Calculated properties

At the r2SCAN+U+rVV10 level, Cl3 W1 (No. 193) shows a mass density of 4.77 g/cm3 and an E_hull (compound itself excluded from the hull) of 39 meV/atom.

According to r2SCAN+U, Sr3LaCuMn2O9 (Cm) has a mass density of 5.80 g/cm3 and a density of states at the Fermi level of 0.073 per eV per atom.

According to r2SCAN, Sc2ZrN3 (I4/mmm) has a mass density of 5.33 g/cm3, an E_hull (compound itself excluded from the hull) of 4 meV/atom, a cohesion energy of 6.83 eV atom⁻¹ and a density of states at the Fermi level of 0.18 per eV per atom.

At the r2SCAN+rVV10 level, Cl1 Hf1 K2 Te2 (No. 194) shows a mass density of 5.02 g/cm3, an E_hull (compound itself excluded from the hull) of 41 meV/atom, a cohesion energy of 3.92 eV atom⁻¹ and a density of states at the Fermi level of 0.34 per eV per atom.

At the r2SCAN+rVV10 level, F1 S1 Sb1 (No. 14) shows a mass density of 4.66 g/cm3, an E_hull (compound itself excluded from the hull) of 31 meV/atom and a cohesion energy of 3.52 eV atom⁻¹.

According to r2SCAN, Mg1 N2 Zn2 (No. 73) has a mass density of 5.23 g/cm3, an E_hull (compound itself excluded from the hull) of 0 meV/atom and a cohesion energy of 3.20 eV atom⁻¹.

At the r2SCAN+rVV10 level, B1 P1 (No. 186) shows a mass density of 2.99 g/cm3, an E_hull (compound itself excluded from the hull) of -302 meV/atom and a cohesion energy of 5.42 eV atom⁻¹. In the lab, B1 P1 (F-43m) shows a cohesive energy of 229 kcal/mol (four-coordinate structure). In the lab, B1 P1 (sphalerite, F-43m) shows a density of 2.97 g/cm³ (theoretical (X-ray) density).

At the r2SCAN level, O4 Pb1 W1 (No. 141) shows a mass density of 7.26 g/cm3, an E_hull (compound itself excluded from the hull) of 53 meV/atom and a cohesion energy of 5.72 eV atom⁻¹. Experimentally, O4 Pb1 W1 (tetragonal, I41/a) has a density of 8.23 g/cm³.

According to r2SCAN+U, O20 P4 Ta1 V3 (No. 79) has a mass density of 4.03 g/cm3.

According to r2SCAN, orthorhombic Y₂W₃O₁₂ (No. 60) has a mass density of 4.27 g/cm3, an E_hull (compound itself excluded from the hull) of 17 meV/atom and a cohesion energy of 6.74 eV atom⁻¹. As measured, it has a density of 4.4 g/cm³.

According to r2SCAN+rVV10, S2 Tl1 Y1 (No. 166) has a mass density of 5.75 g/cm3, an E_hull (compound itself excluded from the hull) of -40 meV/atom and a cohesion energy of 4.94 eV atom⁻¹.

At the r2SCAN level, Au1 La1 O2 (No. 166) shows a mass density of 7.88 g/cm3, an E_hull (compound itself excluded from the hull) of 62 meV/atom and a cohesion energy of 5.63 eV atom⁻¹.

According to r2SCAN, Cu1 Nb1 Zr1 (No. 129) has a mass density of 7.84 g/cm3, an E_hull (compound itself excluded from the hull) of 33 meV/atom, a cohesion energy of 5.40 eV atom⁻¹ and a density of states at the Fermi level of 0.84 per eV per atom.

According to r2SCAN, Cd4Te3S (R3m) has a mass density of 5.51 g/cm3, an E_hull (compound itself excluded from the hull) of 38 meV/atom and a cohesion energy of 2.34 eV atom⁻¹.

According to PBEsol, Al5 Ti3 Zn4 (No. 47) has a mass density of 5.06 g/cm3, an E_hull (compound itself excluded from the hull) of 1 meV/atom and a density of states at the Fermi level of 0.35 per eV per atom.

At the r2SCAN level, B4 Cr3 Ge1 (No. 187) shows a mass density of 6.04 g/cm3 and a density of states at the Fermi level of 0.466 per eV per atom.